crystal & symmetry & system & method & remark & result \\
\hline
TiAg$_2$Al & - & (110) film, about 8 Å thick, with Ta for the outermost Ti & DFT-PBEsol & - & mean nearest-neighbour (NN) spacing 2.668 Å; thickness between the outermost atoms 6.749 Å; nearest-neighbour distance from a substitution site to the rest of the slab 2.730 Å \\
BaZrWN$_4$ (100) surface & P2$_1$/m & 10.9 Å film & HSE12s & - & theoretical direct band gap 2.388 eV \\
Sn$_3$Ge$_5$Se$_8$ & Cm & - & GW (G0W0@HSE06) & - & theoretical band gap E$_g$ 1.32 eV \\
Ca$_2$Pd$_4$InSn & P$\bar{3}$m1 & neutral V$_\text{Sn}$ defect, 32-atom cell, from the pure elements & PET-MAD-S 1.6 (machine-learned potential) & - & defect formation enthalpy ΔH$_f$ 2.72 eV \\
KAuCdS$_2$ & P2/c & Se$_\text{S}$ defect, 1 in 12 & DFT-HSE06 & - & unit-cell parameter a 5.608 Å; length of lattice vector b 7.006 Å; lattice parameter c 7.173 Å; doped-site bond distance d$_{avg}$, averaged over the 3 nearest neighbours 2.618 Å; change in average atomic volume 0.821 % \\
CsVCl6 & F-43m & (110) surface, 14.2 Å film & DFT-PBEsol & - & surface energy σ 0.04 J/m^2 \\
Sr2MgZnBi4 & I-4m2 & - & DFT-HSE06 & doubtful: the gap is so narrow that the bands may be crossed or inverted & theoretical band gap E$_g$ 0.14 eV \\
RhCoZnSn & F-43m & (110) surface, 8.6 Å film & DFT-HSE06 & - & net magnetization 0.38 μB per atom \\
MgCuSi & P31m & neutral Si vacancy (next to 6 Cu and 3 Mg), 27-atom cell, from the pure elements & DFT-PBEsol & - & defect formation enthalpy ΔH$_f$ 0.44 eV \\
Hf$_2$S$_3$Se & Pm & - & GLLB-SC & - & hole conductivity effective mass (directional harmonic mean) 0.378 mₑ \\
β-cristobalite SiO2 & I-42d & Ir substituting for Si, 6.25% Ir & DFT-HSE06 & - & unit-cell parameter a 5.127 Å; lattice parameter c 7.008 Å; doped-site bond distance d$_{avg}$, averaged over the 4 nearest neighbours 1.878 Å; change in average atomic volume -0.116 % \\
Ti$_6$CSb$_2$ & P$\bar{6}$2m & Cl$_\text{C}$ defect, 1 in 6 & DFT-r2SCAN & - & ΔE$_{sub}$ 0.93 eV \\